Q: What does DFT-r2SCAN give for the PbGe2O6 (102) surface in P21212?
A: The specific surface energy is 1.18 J m-2.

Task: estimate the PBEsol+DMFT at 600 K with a fixed double counting, paramagnetic result for NbMnC in P4/nmm (double counting: fixed, bands: pbesol, kelvin: 600).
Answer: DMFT gap in the paramagnetic phase 0.0 eV, ratio of the DMFT effective mass to the band mass 3.51, linear specific-heat coefficient γ (DMFT, per f.u.) 35.4 mJ/(mol K²), largest PM-state long-lived site magnetic moment along one axis calculated with DMFT 1.53 μB and largest instantaneous local magnetic moment along one axis from DMFT 2.44 μB

Q: What does r2SCAN+rVV10 give for ZnSn2SiO5 in P-1?
A: The total magnetic moment per atom is 0.00 Bohr magnetons per atom.

Task: estimate the r2SCAN+U result for the NaFe2CrOF8 (110) surface in Pnma.
Answer: valence band maximum below the vacuum level 6.72 eV

Q: What does r2SCAN+rVV10 give for ScGaTe2Se in Pnma?
A: The ΔHf is -1.06 eV/atom.

Q: What does r2SCAN+U give for CeAgCl6 in P21/c?
A: The computed band gap Eg is 0.38 eV.

Q: What does r2SCAN+U give for CaCu3SnTc3O12 in R-3?
A: The μ₀M (noncollinearity allowed) is 0.10 T and the resultant moment per magnetic site with spin orientations relaxed is 0.31 μB.

Task: estimate the r2SCAN+rVV10 result for RhVS3 in P21/m.
Answer: computed direct gap Eg^dir 0.33 eV